When trigonal InGa7Te2Se6 (#156) ((0001) plane strained biaxially by +0.8%) is calculated with rev-vdW-DF2, the strain energy per atom is 0.860 meV atom⁻¹ and the direction-averaged in-plane stress σ_ip (positive for tension) is 0.718 GPa. When orthorhombic La-Co-Ir compound LaCoIr (#74) is calculated with MACE-MPA-0 (machine-learned potential), the average volume per atom is 18.0 Å3/atom.